First-principles data

rev-vdW-DF2 gives adsorbed O2 on Ir(211) (cyclopentadienyl precoverage 1.6 nm⁻²) (lateral cell area: 1.82 nm²) a shortest O–Ir bond length between adsorbate and surface of 1.92 Å and an internal O-O bond length of the adsorbate of 1.48 Å.